First-principles data

With DFT-r2SCAN, we obtain for SrMg2As2 [P-3m1] a density of 3.79 g/cm³, an energy above competing phases of -125 meV/atom and a cohesive energy of 3.35 eV/atom.
Calculations on LaCu [Pnma] with DFT-r2SCAN yield a density of 6.84 g/cm³, an energy above competing phases of -9 meV/atom, a cohesive energy of 4.08 eV/atom and a states at Fermi level of 0.60 per eV per atom.
Calculations on ZnTiF$_{6}$ [R$\bar{3}$, no. 148] with DFT-r2SCAN yield a density of 3.65 g/cm³, an energy above competing phases of -49 meV/atom and a cohesive energy of 4.71 eV/atom.
With DFT-r2SCAN, we obtain for Y$_{2}$SiTe [I4$_{1}$/amd, no. 141] a density of 5.03 g/cm³, an energy above competing phases of 59 meV/atom, a cohesive energy of 5.05 eV/atom and a states at Fermi level of 0.12 per eV per atom.
With DFT-r2SCAN, we obtain for La$_{5}$O$_{2}$NS$_{4}$ [C2/m, no. 12] a density of 5.41 g/cm³, an energy above competing phases of 3 meV/atom and a cohesive energy of 6.30 eV/atom.
With DFT-r2SCAN, we obtain for YTa7O19 [P-6c2] a density of 8.29 g/cm³, an energy above competing phases of -4 meV/atom and a cohesive energy of 7.41 eV/atom.
With B3LYP, we obtain for Ba$_{7}$NiTa$_{16}$O$_{48}$ [Cm, no. 8] a density of 6.80 g/cm³ and an energy above competing phases of 30 meV/atom.
Calculations on Al$_{3}$Si [Pm$\bar{3}$m, no. 221] with DFT-r2SCAN yield a density of 2.95 g/cm³, an energy above competing phases of 155 meV/atom, a cohesive energy of 3.71 eV/atom and a states at Fermi level of 0.36 per eV per atom.
Calculations on Ga$_{2}$SiS [P$\bar{4}$m2, no. 115] with DFT-r2SCAN yield a density of 3.83 g/cm³, an energy above competing phases of 77 meV/atom and a cohesive energy of 3.63 eV/atom.
With DFT-r2SCAN, we obtain for MgNb2O6 [P42/mnm] a density of 4.95 g/cm³, an energy above competing phases of 36 meV/atom and a cohesive energy of 6.47 eV/atom. In the lab, MgNb2O6 (magnocolumbite, Pbcn) shows a density of 4.99 g/cm³.
With DFT-r2SCAN, we obtain for CaCuAs$_{2}$O$_{7}$ [P2$_{1}$/c, no. 14] a density of 4.27 g/cm³, an energy above competing phases of 26 meV/atom and a cohesive energy of 4.57 eV/atom.
Calculations on G-phase Hf$_{6}$Ni$_{16}$Si$_{7}$ with DFT-r2SCAN yield a density of 10.10 g/cm³, an energy above competing phases of -95 meV/atom, a cohesive energy of 5.80 eV/atom and a states at Fermi level of 0.50 per eV per atom.